GeSiCSn (space group Cm), +1.5% strain applied along the [001] axis; PBE; mean density of states in a window of roughly ±0.2 eV centred on EF: 0.285 states/eV per atom
NbMo (space group Cmmm); PBEsol (remark: without LO-TO splitting); ω_max(Γ): 253 1/cm
Zr3Mo2N5 (space group R-3m); PET-MAD-S 1.6 (machine-learned potential); V/N: 11.3 A^3/atom
GaAl7P8 (space group Pm), +1% strain applied along the [010] axis; PBEsol; static εr: 10.9
Cd3SiGe2N6 (space group C2/m); LDA; effective mass of electrons: 0.16 m0
Li9Sn4 (space group P6_3/mmc); MACE-MPA-0 (machine-learned potential) (remark: without LO-TO splitting); ω_max(Γ): 380 1/cm
CdZnTe2 (space group R3m), +1.12% shear strain between [1-100] and [11-20]; SevenNet-l3i5 (machine-learned potential); elastic strain energy: 0.221 meV atom⁻¹; shearing stress (τ): 0.192 GPa
MgNiFe4O8 (space group R3m), biaxially strained by -0.8% in the (0001) plane; MACE-MPA-0 (machine-learned potential) (remark: not the ground state); elastic strain energy: 1.360 meV atom⁻¹; half-trace of the in-plane stress tensor (compression negative): -2.433 GPa